Cl substituting for Ti at the coincidence interface of C54 TiSi2(001) with N-terminated wurtzite AlN(000-1), one solute atom per 0.79 nm², matched at 4:9 surface cells, rotated by 0.1°, AlN strained by 2.5% and 1.9%, with a the shortest axis and c the longest by DFT-r2SCAN (remark: not checked against measurements; an idealized interface, with no sites tried inside the AlN; may depend strongly on the coverage; the conductor would break within itself first; the fracture surfaces are metastable) => bulk-to-free-surface segregation energy of a substitutional solute, bulk TiSi₂ to TiSi₂ fracture surface (negative ⇒ segregation favoured) -7.48 eV
Al_Si at the coincidence-site interface between C54 TiSi₂(001) and WC-structure TaN(0001) terminated by Ta, one solute atom per 1.38 nm², matched at 7:19 surface cells, rotated by 4.2°, TaN strained by -1.2% and -1.8%, with a the shortest axis and c the longest by DFT-r2SCAN (remark: not checked against measurements; an idealized interface, with no sites tried inside the TaN; the host has moments that may be an artifact; the conductor would break within itself first) => bulk-to-surface segregation energy (substitutional in TiSi₂ to the TaN fracture face, negative when the surface is preferred) -0.27 eV